Calculated properties

NaLaMgH6 (sodium lanthanum magnesium hydride) in No. 143 by HSE06 → computed electronic band gap 4.1 eV
Na2GeTeO6 in P-31c by r2SCAN → computed electronic band gap 3.7 eV